Computed values

zinc blende BP by DFT-r2SCAN → calculated Kane energy EP of the lowest direct interband transition 12.04 eV
CsGeBr2Cl (space group Cmcm), gap: G0W0, wavelength: 589, thickness: 500 by r2SCAN+rVV10 → calculated Kane energy EP of the lowest direct interband transition 2.90 eV
LiTeF5 (space group C2), gap: HSE06, wavelength: 532, thickness: 500 by DFT-r2SCAN → calculated Kane energy EP of the lowest direct interband transition 2.56 eV
rhombohedral Br3CsGe (space group R3m), gap: G0W0, wavelength: 1550, thickness: 500 by r2SCAN+rVV10 → calculated Kane energy EP of the lowest direct interband transition 3.23 eV
K4SeS (space group P4/mmm), gap: G0W0, wavelength: 589, thickness: 500 by DFT-r2SCAN → calculated Kane energy EP of the lowest direct interband transition 0.20 eV
HgCl2 (space group Pnma) by DFT-r2SCAN → calculated Kane energy EP of the lowest direct interband transition 0.03 eV
hexagonal In2S4Zn (space group P3m1) by r2SCAN+rVV10 → calculated Kane energy EP of the lowest direct interband transition 0.85 eV
CuN3 (space group I41/amd) by DFT-r2SCAN → calculated Kane energy EP of the lowest direct interband transition 0.82 eV
Au5H15K2Na3 (space group C2/m) by DFT-r2SCAN → calculated Kane energy EP of the lowest direct interband transition 3.33 eV
HfRaS3 (space group P6_3/mmc) by DFT-r2SCAN → calculated Kane energy EP of the lowest direct interband transition 0.00 eV
CaIn2S4 (space group P-3m1), gap: own, wavelength: 589, thickness: 500 by DFT-r2SCAN → calculated Kane energy EP of the lowest direct interband transition 0.62 eV
Cl4I2Na2Te (space group Pnnm) by r2SCAN+rVV10 → calculated Kane energy EP of the lowest direct interband transition 6.41 eV